r2SCAN predicts that Ba3GaO5 [I4/mcm] has a net magnetic moment μ of 0.1 μB/atom.
HSE06 gives SmLu3Al2O9 [P21/c] (remark: 4f levels left out) a calculated smallest direct band-gap energy E_g,dir of 5.86 eV.
r2SCAN predicts that CsBa5Ta4Nb2O18 [P-6m2] has a CIELAB a* − b* of 10.
HSE06+D3 gives MgAl3NOF12 [Cm] a calculated energy band gap of 4.5 eV.
r2SCAN predicts that Ag2Zn2ThSiO4(AsO4)2 [I4_1/acd] (temperature: 300) has a Γ_4ph/Γ_total of heat-carrying phonons at 300 K (r2SCAN, BTE) of 10.1 % and a r2SCAN BTE mean free path Λ_50 at 50% thermal conductivity accumulation at 300 K of 16.9 nm.
r²SCAN, of the electrons alone, at long wavelengths predicts that Tl2InSbSe4 [R-3m] has a birefringence δ of 0.232 and an index of refraction (n) of 3.873.
r²SCAN+rVV10 predicts that Rb2CdSnTe4 [I-42m] has a shear modulus G of 12 GPa and a tensile modulus of 31 GPa.
r²SCAN+rVV10 predicts that SnBi8Se [I4] has a theoretical density of 9.25 g/cc, an energy relative to competing phases of 62 meV atom⁻¹, an E_coh per atom of 2.69 eV/atom and an electronic DOS g(E_F) of 0.04 per eV per atom.
r2SCAN gives CoTiSe [R3m] a formation energy from the elements of -0.4 eV/atom.
r2SCAN predicts that alpha-YDS has a theoretical density of 4.37 g/cc, an energy relative to competing phases of 7 meV atom⁻¹ and an E_coh per atom of 6.90 eV/atom. Experiment gives it a density of 4.18 g/cm³ (α, theoretical (X-ray) density).
HSE06 gives Ge4Si5O18 [C2] a calculated smallest direct band-gap energy E_g,dir of 5.96 eV.
HSE06+D3 gives arsenic monosulfide (As4S4) [P2_1/c] a formation energy from the elements of -0.1 eV/atom. When it is measured, the formation enthalpy is -33.533 kcal/mol (realgar, 298 K).
r2SCAN predicts that BeP2N4 [I-42d] has a formation energy from the elements of -0.7 eV/atom.
PBEsol gives the (3 1 1) surface plane of VNiBe2 [Fm-3m] a work function φ of 4.4 eV.
r2SCAN predicts that the (1 0 0) surface plane of garnet Li3Sm3Te2O12 (remark: may be polar) has a surface formation energy of 1.7 J/m^2.
r²SCAN+rVV10 gives ordered Zr0.75Ti0.25O2 [P2_1] a pressure coefficient of the mean refractive index of 9.61 10⁻³ per GPa, a max. stress optical coefficient (SOC) of 17.9 per TPa, a maximum M_2 (longitudinal acoustic mode) of 17.15 10⁻¹⁵ s³/kg and a max. Brillouin FOM (n⁷p²/ρv) of 1073 10⁻⁹ m² s/kg.
HSE06 predicts that Sc4Hf2Si6O19N2 [C2/m] has a calculated energy band gap of 4.1 eV.
r²SCAN, from the optical spectrum predicts that W3O8 [Pbam] has an ω_p,intra of 3.20 eV.
Boltzmann equation in PET-MAD, on a structure that the potential relaxed and DFT didn't gives Ca2Lu3In3Se8 [R-3m] (temperature: 300) an average lattice thermal conductivity at 300 K from the Boltzmann transport equation with a machine-learned potential of 1.34 W/m-K, a κ_ph at 300 K along the most thermally conductive direction, from the BTE using a machine learning potential (MLP) of 1.37 W/m-K, a lowest principal lattice thermal conductivity (LTC) at 300 K from a phonon BTE calculation with a machine learning potential (MLP) of 1.26 W/m-K, an anisotropy factor κ_lat(max)/κ_lat(min) at T = 300 K from the BTE with MLIP force constants of 1.09, a directionally averaged lattice thermal conductivity κ_L of the isotopically pure crystal at 300 K from the phonon BTE with an ML potential of 1.35 W/m-K and an average phonon linewidth-to-frequency ratio at 300 K from the Boltzmann transport equation with a machine-learned interatomic potential of 2.56 %.
strained cells' stresses (r²SCAN) gives In6TeO12 [R-3] (temperature: 900, bands: hse06, carriers: electrons, doping: 19) a longitudinal modulus C_L as entered in AMSET of 258 GPa.
DD-RSH-CAM with spin-orbit coupling gives SrCaTa3NbSi8O28 [P1] a calculated energy band gap of 7.7 eV.
r2SCAN gives ordered AgCdGa0.5Al0.5Te1.5Se1.5 [P1] a shear modulus G of 16 GPa and a tensile modulus of 44 GPa.
r2SCAN gives Pb4Sn2Ta2O13 [Imm2] a cell volume per atom of 14 Å3/atom.
Boltzmann equation in PET-MAD, on a structure that the potential relaxed and DFT didn't predicts that CuAu-ordered GaAlAs2 [P-4m2] (temperature: 300) has an average lattice thermal conductivity at 300 K from the Boltzmann transport equation with a machine-learned potential of 39.84 W/m-K, a κ_ph at 300 K along the most thermally conductive direction, from the BTE using a machine learning potential (MLP) of 41.26 W/m-K, a lowest principal lattice thermal conductivity (LTC) at 300 K from a phonon BTE calculation with a machine learning potential (MLP) of 36.99 W/m-K, an anisotropy factor κ_lat(max)/κ_lat(min) at T = 300 K from the BTE with MLIP force constants of 1.12, a directionally averaged lattice thermal conductivity κ_L of the isotopically pure crystal at 300 K from the phonon BTE with an ML potential of 40.55 W/m-K and an average phonon linewidth-to-frequency ratio at 300 K from the Boltzmann transport equation with a machine-learned interatomic potential of 0.37 %. Measurements on Al0.5Ga0.5As (alloy, F-43m) find a thermal conductivity of 11 W/(m K) (alloy).